wurtzite GaN [P63mc], Mn on Ga's site next to O on N's site, charge 0, spin 5/2, about Cs symmetry, nucleus: N with 3 Ga at 1.90 to 1.92 Å and 1 Mn at 2.05 Å, 2.05 Å from the atom with the most spin, mean of 3 alike | r²SCAN on HSE06 geometries (remark: in a test radical the isotropic part was over 25% off the all-electron value) | isotropic hyperfine parameter A_iso of ¹⁴N 1.90 MHz | dipolar hyperfine coupling T of ¹⁴N (A∥ = A_iso + 2T) 0.36 MHz
beta-Si3N4 [P63/m], Si on N's site next to Ti on Si's site, charge +3, spin 1, on the N site with 3 Si at a mean 1.74 Å, about Cs symmetry, nucleus: N with 3 Si at 1.74 to 1.78 Å and 1 Ti at 2.59 Å, 2.59 Å from the atom with the most spin, mean of 2 alike | HSE06 | isotropic hyperfine parameter A_iso of ¹⁴N 2.32 MHz | dipolar hyperfine coupling T of ¹⁴N (A∥ = A_iso + 2T) 0.39 MHz | C_Q(¹⁴N) -1.69 MHz | asymmetry parameter η 0.46 | Voronoi spin population of the atom 0.018 electrons | PAW-sphere s spin population of the atom 0.001 electrons
wurtzite AlN, palladium on the aluminum site, charge 0, spin 3/2, about C3v symmetry, nucleus: N with 3 Al at 1.86 to 1.88 Å and 1 Pd at 2.08 Å, 2.08 Å from the atom with the most spin, mean of 4 alike | HSE06 | isotropic hyperfine parameter A_iso of ¹⁴N 8.25 MHz | dipolar hyperfine coupling T of ¹⁴N (A∥ = A_iso + 2T) 4.09 MHz | C_Q(¹⁴N) 2.31 MHz | asymmetry parameter η 0.01 | Voronoi spin population of the atom 0.321 electrons | PAW-sphere s spin population of the atom 0.012 electrons
h-BN [P63/mmc], Al on B's site next to O on N's site, at the measured lattice, charge 0, spin 1/2, about Cs symmetry, nucleus: N with 2 B at 1.40 to 1.42 Å and 1 Al at 1.78 Å, 3.66 Å from the atom with the most spin, mean of 2 alike | HSE06 | isotropic hyperfine parameter A_iso of ¹⁴N 2.67 MHz | dipolar hyperfine coupling T of ¹⁴N (A∥ = A_iso + 2T) 0.46 MHz | C_Q(¹⁴N) -1.83 MHz | asymmetry parameter η 0.14 | Voronoi spin population of the atom 0.007 electrons | PAW-sphere s spin population of the atom 0.001 electrons